crystal	system	theory	remark	core-level Ru 3d5/2 binding energy (from the Fermi level, calibrated to one measured line) [eV]	core-level Ru 3d5/2 binding-energy shift (relative to the substrate's own line) [eV]	initial-state part of the Ru 3d5/2 shift (relative to the substrate's own line) [eV]	final-state (screening) part of the Ru 3d5/2 shift (relative to the substrate's own line) [eV]
bare (0001)-oriented ruthenium surface	surface Ru atom (bonded to 2 H and 9 Ru; 0.1 Å above the adsorbate-free surface's top heavy atom) beside intact adsorbed H2, surface coverage 0.99 nm⁻²	r2SCAN ΔSCF on r2SCAN+rVV10 geometries	partly dissociated, with a bond stretched by over 18%; at best metastable, as a reacted form is lower	279.80	-0.20	-0.28	0.08